DFT results

According to RPBE, a threefold-coordinated Si atom with one dangling bond and three C neighbours, near the interface between SiO2 and 4H-SiC(11-20) (0.8 Å into the 4H-SiC from interface 1, total charge 0, reaction: Si-H + H′2 → Si-H′ + HH′) (remark: one path at one site in one model; an end point may not be fully relaxed; the same calculation in HSE06 missed its lab check) has a forward barrier height of 2.59 eV.
At the DFT (r2SCAN) level, an N vacancy near the interface of Si3N4 on the polar faces of Al0.25Ga0.75N (5.0 Å into the amorphous Si3N4 from interface 1, the metal face, (0001), of Al0.25Ga0.75N against Si3N4, total charge +1, reaction: among the atoms of the N vacancy + H2, a step that breaks Si-N, Si-N and H-H and forms H-Si, N-Si, Si-H, Si-H and Si-N) (remark: one path at one site in one model; a more direct path may be much lower; the top is that of the reactants' approach, before the bond breaks; not checked against measurements) shows a forward barrier height of 0.53 eV and an E_TS − E_FS of 3.48 eV.